Computed values

crystal; symmetry; case; method; remark; result; measured
HfPt₂S₂Se₄; P3m1; -; HSEsol; -; calculated E_gap 0.70 eV; -
Nb₇C₂N₅; Immm; Immm order with 29% unlike pairs; GGA-PBEsol; -; atomic volume 10.7 Å³ per atom; -
NbIr2Co; Cmcm; -; r²SCAN; -; formation energy -0.47 eV atom⁻¹; -
lithium beryllium tin selenide Li₂BeSnSe₄; I4̄; -; HSE; -; atomic volume 22.9 Å³ per atom; -
Ti2Mn3Al; Cmmm; -; r²SCAN; doubtful; formation energy -0.24 eV atom⁻¹; -
sodium bisulfide; P2₁/m; -; LDA; -; formation energy -0.80 eV atom⁻¹; NaHS (R-3m): formation enthalpy -238.9 kJ/mol (298.15 K)
Ba2IrAu; R3m; +2.4% biaxial strain in the (0001) plane, other dimensions held; GGA-PBEsol; -; "Fermi velocity averaged over the Fermi surface 2.197 10⁵ m/s; E_strain 12.57 meV/atom; avg. in-plane stress (+ = tension) 2.274 GPa"; -
Na2Rb2TeSe; Imma; -; r²SCAN; doubtful; harmonic average of the effective mass of holes over crystal directions 2.179 mₑ; -
Cu₂ZnSiS₂Te₂; C2; -; HSE; -; calculated E_gap 1.80 eV; -
Ti-Co-Ni compound Ti₄CoNi₃; Cm; Cm order with 25% unlike pairs; HSE; doubtful: it includes the strain energy of another functional's geometry; relative energy taking the Cm atomic ordering with 50% unlike-species pairs as zero -11.17 meV/atom; -
titanium tungsten aluminum carbide Ti₃W₃Al₂C₄; P3m1; +0.8% uniaxial strain along [0001]; MACE-MPA-0 (machine-learned potential); -; atomic volume 12.3 Å³ per atom; -
ZnCdGe2P2As2; C2; -; r²SCAN; -; CBM effective mass 0.07 mₑ; -
Mg-Pt-Ga compound Mg₃Pt₃Ga₂; Immm; -; LAK; -; electronic DOS in a window of about ±0.2 eV centered on the Fermi energy 0.264 states/eV per atom; -
barium palladium arsenide BaPd₂As₂; C2/m; at 3 GPa; LAK; doubtful; electronic DOS in a window of about ±0.2 eV centered on the Fermi energy 0.401 states/eV per atom; -
Cd3InTa2Pd18; I4mm; -; r²SCAN; -; "crystal density 12.03 g cm⁻³; nearest-neighbor distance averaged over all atoms 2.761 angstrom; lattice parameter a 5.587 angstrom; lattice parameter c 24.14 angstrom; average distance from the In site to its 12 nearest neighbors 2.839 angstrom"; -
Mn-Co compound MnCo; Pnma; -; r²SCAN; -; "crystal density 9.383 g cm⁻³; nearest-neighbor distance averaged over all atoms 2.389 angstrom; lattice parameter a 4.200 angstrom; b-axis lattice constant 3.883 angstrom; lattice parameter c 4.943 angstrom; average distance from the Mn site to its 11 nearest neighbors 2.420 angstrom"; -
potassium magnesium bismuth iodide KMgBiI₆; P312; at 3 GPa; TASK; -; harmonic average of the effective mass of holes over crystal directions 1.797 mₑ; -
NbAl2; P6422; on the lattice of WAl2; HSE; -; electronic DOS in a window of about ±0.2 eV centered on the Fermi energy 0.494 states/eV per atom; -
HgMg₂Zn₂SeTe₄; Cm; +1% biaxial strain in the (010) plane; PET-OMAD-S (machine-learned potential); -; atomic volume 30.4 Å³ per atom; -
strontium calcium nitride SrCa₂N₂; P3̄m1; -; GGA-PBEsol; without LO-TO splitting; maximum zone-center phonon frequency (no LO-TO splitting) 395 cm^-1; -
fluorite-type platinum dialuminide; Fm3̄m; +1% uniaxial strain along [111]; MACE-MPA-0 (machine-learned potential); -; "E_strain 0.644 meV/atom; applied uniaxial stress (σ > 0 for tension) 1.175 GPa"; -
Fe3Co3Pt2; P4mm; -; GGA-PBEsol; -; "electronic DOS in a window of about ±0.2 eV centered on the Fermi energy 0.755 states/eV per atom; electron spin polarization in an energy window around E_F -46.58 %; maximum local spin moment 2.796 Bohr magnetons; m_L (most magnetic element) 0.052 Bohr magnetons"; -
C₆H₈I₂N₂Ni; P2/c; -; rVV10; -; formation energy -0.21 eV atom⁻¹; -
Fe-Co-Pt compound FeCoPt₄; P2₁/m; -; PET-OMat-S (machine-learned potential); -; bulk modulus 116 GPa; -
La2RhIn4Pb2; I4/mmm; -; r²SCAN; -; bulk modulus 64 GPa; -
scandium platinum aluminum germanide Sc₂PtAl₄Ge₂; I4/mmm; -; PET-OMat-S (machine-learned potential); -; formation energy -0.66 eV atom⁻¹; -
Sr6Al2O; Fm-3m; -; MACE-MPA-0 (machine-learned potential); without LO-TO splitting; maximum zone-center phonon frequency (no LO-TO splitting) 217 cm^-1; -
magnesium lanthanum nickel phosphide MgLaNi₂P₂; P3̄m1; -; GGA-PBEsol; -; formation energy -0.94 eV atom⁻¹; -
Sn-Pb compound Sn₄Pb; P3̄m1; -; GGA-PBEsol; -; atomic volume 27.2 Å³ per atom; -
CaPb2Hf3O9; Cmmm; at 1.5 GPa; evGW@r2SCAN; -; calculated min. direct gap 4.238 eV; -
Zn7Ni; Fm-3m; -; SevenNet-0 (machine-learned potential); -; "shear modulus (VRH average) 9.31 GPa; Hill-averaged Young's modulus 27.08 GPa; C11 117.6 GPa; C12 90.71 GPa; C44 7.24 GPa; ν_H 0.455"; -
Ca5CrSe6; C2/m; -; GGA-PBEsol; -; "electronic DOS in a window of about ±0.4 eV centered on the Fermi energy 0.226 states/eV per atom; electron spin polarization in an energy window around E_F 97.12 %; maximum local spin moment 3.394 Bohr magnetons"; -